r2SCAN run on RhPt2Cu [P4/mmm] finished: formation enthalpy = -0.08 eV/atom
r2SCAN+U+rVV10 run on arupite (Ni3(PO4)2·8H2O) finished: compression modulus = 58 GPa
r2SCAN+rVV10 run on Cs3SrIn3I8 [R-3m] finished: cell volume per atom = 50.7 A^3/atom
r2SCAN+rVV10 run on RbTlCl2 [P4/mmm] finished: mean atoms-in-molecules (AIM) charge on Rb = 0.84 e, mean atoms-in-molecules (AIM) charge on Tl = 0.72 e, mean atoms-in-molecules (AIM) charge on Cl = -0.78 e
r2SCAN+rVV10 run on CsNaCeBr6 [P-31c] finished: mean atoms-in-molecules (AIM) charge on Cs = 0.88 e, mean atoms-in-molecules (AIM) charge on Na = 0.87 e, mean atoms-in-molecules (AIM) charge on Ce = 2.07 e, mean atoms-in-molecules (AIM) charge on Br = -0.64 e
r2SCAN with spin–orbit coupling run on CoRu3 [P63/mmc] finished: magneto-crystalline anisotropy energy density K_MCA = 0.12 MJ/m³, magnetocrystalline energy = 0.040 meV per magnetic atom
r2SCAN run on Mg2Pd5Zn [Pbam] finished: CIELAB lightness L* = 82, a* (CIELAB colour) = 1, CIE b* = 3, C* = 3
r2SCAN run on InRuF6 [R-3] finished: Pugh ratio (K/G) = 1.37, compressional wave velocity = 3.64 km s⁻¹, shear sound velocity = 2.22 km s⁻¹, mean sound speed = 2.45 km s⁻¹, Debye temperature = 307 K, lower limit of lattice thermal conductivity = 0.80 W/m·K
r2SCAN run on Y10RhAl3 [P63/mmc] finished: elastic stiffness C11 = 76.4 GPa, elastic stiffness C12 = 39.4 GPa, elastic stiffness C13 = 41.1 GPa, elastic stiffness C33 = 99.4 GPa, elastic stiffness C44 = 29.6 GPa
r2SCAN run on MgIr2Ga [P4/mmm], 193Ir Mössbauer effect finished: isomer shift (IS) at the Ir site relative to Ir metal = -0.78 mm/s
r2SCAN run on Ba3Bi2RuO9 [P-3c1] finished: EFG V_zz (Bi) = -2.90 ×10²¹ V/m², quadrupole asymmetry parameter for bismuth = 0.05, magnitude of the Bi quadrupole coupling constant = 29.6 MHz, highest ν_NQR(Bi) = 4.94 MHz, EFG V_zz (Ru) = 1.07 ×10²¹ V/m², quadrupole asymmetry parameter for ruthenium = 0.02
r2SCAN run on ScPtCu4 [F-43m] finished: CIELAB lightness L* = 76, a* (CIELAB colour) = 0.00, CIE b* = -7, C* = 7
r2SCAN+rVV10 run on C14H11DyN2O11 [P-1] finished: elastic stiffness C44 = 8.4 GPa, elastic stiffness C55 = 12.6 GPa, elastic stiffness C66 = 18.6 GPa, elastic stiffness C14 = -5.0 GPa, elastic stiffness C15 = 0.6 GPa, elastic stiffness C16 = -8.9 GPa
r2SCAN run on Li2AgSn [F-43m] finished: ε″ (interband, 0.5 eV) = 31, ε″ (interband, 0.75 eV) = 11, ε″ (interband, 1 eV) = 3.9, ε″ (interband, 1.25 eV) = 2.0, ε″ (interband, 1.5 eV) = 1.3, ε″ (interband, 2 eV) = 0.67
r2SCAN with spin–orbit coupling run on Ca3MoO6 [C2/m] finished: energy separation of the spin-split valence bands = 0.00 meV, linear spin-splitting coefficient for holes = 0.00 eV Å, conduction band spin-splitting energy = 0.00 meV, linear spin-splitting coefficient of the conduction band = 0.00 eV Å
r2SCAN+rVV10 run on CrTeSe [P21/m] finished: Cr spin moment magnitude (with SOC) = 2.75 μ_B, Te spin moment magnitude (with SOC) = 0.19 μ_B, Se spin moment magnitude (with SOC) = 0.18 μ_B, net spin moment with SOC = 2.51 μB per formula unit
r2SCAN run on BaRh2In2 [Fddd] finished: Drude plasma frequency = 1.03 eV, rms electron group velocity at E_F = 3.31 ×10⁵ m/s, electrical resistivity times electron MFP = 174 ×10⁻¹⁶ Ω m², plasma frequency along the direction where it is lowest = 0.87 eV, maximum Drude plasma frequency = 1.20 eV, resistivity–mean free path product along the best axis = 123 ×10⁻¹⁶ Ω m²
r2SCAN run on Zr12Zn3In [P4/mmm] finished: shear modulus = 50.0 GPa, Young's modulus = 128 GPa, ν = 0.28, mass density = 6.97 g/cc, bulk modulus B = 97.8 GPa, universal anisotropy index A^U = 0.44
r2SCAN+rVV10 run on MoBi2S [C2/m] finished: ε″ (interband, 0.5 eV) = 22, ε″ (interband, 0.75 eV) = 24, ε″ (interband, 1 eV) = 15, ε″ (interband, 1.25 eV) = 14, ε″ (interband, 1.5 eV) = 21, ε″ (interband, 2 eV) = 25
r2SCAN run on Sr3Ir4Ga2 [C2/m] finished: R(450 nm) = 45 %, R(550 nm) = 43 %, R(633 nm) = 46 %, R(650 nm) = 46 %
r2SCAN run on K2BrClF8 [Immm] finished: nearest-neighbour bond length d(Cl–F) = 1.82 Å, nearest-neighbour bond length d(Br–F) = 1.90 Å, nearest-neighbour bond length d(K–F) = 2.76 Å
r2SCAN run on ScMgZr2N [P4/mmm] finished: R(450 nm) = 48 %, R(550 nm) = 48 %, R(633 nm) = 46 %, R(650 nm) = 47 %
r2SCAN run on lithium nitrate (LiNO3) [R-3c] finished: m_h* (ab plane) = 2.9 m0, hole effective mass along [001] = 37 m0
r2SCAN run on Sc2Pd3Au3 [R32] finished: magnitude of the Pd quadrupole coupling constant = 146 MHz, highest ν_NQR(Pd) = 43.8 MHz